DFT (r2SCAN) predicts that CaFe2ScN3 (Cm) has a magnetic moment of 0.00 μB per atom.
DFT (r2SCAN) predicts that PdGa2O3 (R3m) (remark: the magnetic order is undecided) has a maximum atomic magnetic moment μ_max of 0.41 μ_B, a net magnetization of 0.00 T, a spin polarization ratio at the Fermi energy (absolute value) of 0.00 % and an energy of the lowest non-ferromagnetic order relative to the ferromagnetic state of -1 meV per magnetic atom.
DFT (r2SCAN) predicts that Gd3O4 (P21/c) has a magnetic moment of 0.25 μB per atom.
DFT (r2SCAN) gives trigonal Ca2FeCu2ZnAs4 (P3m1, No. 156) a ΔEf of -0.61 eV per atom.